Simulation summary

H_i near the interfaces of the Hf0.5Zr0.5O2/SiO2/Si(001) stack, 4.8 Å into the amorphous Hf0.5Zr0.5O2 from interface 2, the first interface of SiO2 with Hf0.5Zr0.5O2, bonded to 1 O at charge +1, bonded to 1 Hf + 2 Zr at charge -1, Fermi level at the VBM of Si, against H2 molecules by HSE06 (remark: one site in one model; not checked against measurements) -> ΔE_f, charge state +1 0.24 eV, ΔE_f, charge state -1 0.74 eV
gas-phase dissociative electron attachment e⁻ + B(OMe) → B + OCH3⁻ by CCSD(T)//ωB97X-D3(BJ) (remark: not checked against measurements) -> thermochemical onset at 0 K 4.67 eV
the aqueous cleavage of the Si-O bond of Si(OH)2-O in the ring Si(OH)2O(SiH2O)3 (a cluster model of SiO2) by HF, 3 further explicit waters, etchant at 1 mol/L, associative path by ωB97M-V/C-PCM//B3LYP-D4 (remark: this method missed its lab check) -> Gibbs energy of activation at 25 °C taken as the largest increase from the reactants or any preceding minimum 63.7 kJ mol⁻¹, log10 of the per-bond transition state theory rate in s⁻¹ at 25 °C in 1 M etchant 1.6
gas-phase dissociation GaBr3(PMe3) → GaBr3 + PMe3 by ωB97M-V//ωB97X-D3(BJ) (remark: not checked against measurements) -> BDE at 0 K 1.50 eV
InGaZnO4 in the amorphous phase, O atom (neighbours Ga at 1.93 Å (which has 5 O), Zn at 1.95 Å (4 O), In at 2.13 Å (6 O), Zn at 2.27 Å (5 O); 2.52 Å from the defect) at interstitial H (charge 0; as H on metal; nearest metals Zn at 1.8 Å, Ga at 2.5 Å, Ga at 2.6 Å, Ga at 2.8 Å and Zn at 2.9 Å) by LAK on r²SCAN geometries (remark: a learned potential made the glass; the structure isn't a minimum in HSE06; this form is never the stable one in HSE06) -> s-like net spin within the atom's PAW radius 0.004 electrons, p component of the local spin magnetization in the PAW sphere 0.073 electrons
diamond cubic Si (Fd-3m), Ge_Si–Zn_Si, charge +1, spin 3/2, about C3v symmetry, nucleus: Zn with 3 Si at 2.44 to 2.45 Å and 1 Ge at 2.49 Å, part of the defect and with the most spin by r²SCAN on HSE06 geometries (remark: the ground state is unsure; probably depends on the cell's size; sensitive to the k-mesh; the isotropic part lacks core polarization) -> ⁶⁷Zn isotropic hyperfine interaction A_iso -13.5 MHz, b(⁶⁷Zn) (hyperfine convention A∥ = a + 2b) 0.05 MHz
Co(CO)3(NO) on Co(0001) by r²SCAN+rVV10//rev-vdW-DF2 (remark: the same calculation in rev-vdW-DF2 missed its lab check; a ligand is bound by another atom than usual; some starts fell apart, so it may be short-lived) -> surface binding energy of the adsorbate, E_b (negative if bound) -2.85 eV, formation energy E_f with respect to solid cobalt and gaseous CH4, H2O, NH3 and H2 7.21 eV
free-standing (101) slab of tetragonal (P42/nmc) Hf0.5Zr0.5O2 with 6 cation layers, indexed on a 3.6 × 3.6 × 5.2 Å cell, Hf and Zr in alternate planes, bare, doped with 2 N for O and 1 O vacancy per 45 Å² cell, dopants in the middle layers by r²SCAN on r²SCAN+rVV10 geometries (remark: not checked against measurements; the doped film is only metastable) -> dissolution energy of N from NH3 with formation of H2O 2.923 eV per N, absolute difference in vacuum-level step between the doped and undoped films 0.51 eV
AsH3 adsorbed on the clean Ru(0001) surface, coverage 0.99 per nm², reacted: split into As (on Ru) and 3 × H (on Ru), 3 As-H bonds opened by RPBE (remark: the same calculation in r2SCAN+rVV10 missed its lab check; other products may be lower) -> reaction energy for chemisorption from the gas, with reaction at the surface (negative = exothermic) -3.48 eV
gas-phase dissociation FCO⁻ (much stretched) → CF + O⁻ by ωB97M-V//ωB97X-D3(BJ) (remark: not checked against measurements) -> ΔE_diss(0 K) 7.77 eV
theta-Al2O3, Si_Al–V_O, in its lowest form at each charge by HSE06 (remark: not checked against measurements) -> trap level E_t − E_v (0/-) 6.01 eV, dε(0/-1)/dP, referenced to the VBM 17 meV/GPa, shift per unit pressure of the (0/-1) trap depth measured from the conduction band edge, E_C − E_T 29 meV/GPa
gaseous Mo(NtBu)Br⁺, cation of: bromo(tert-butylimido)molybdenum by ωB97M-V//ωB97X-D3(BJ) -> ground-state multiplicity 3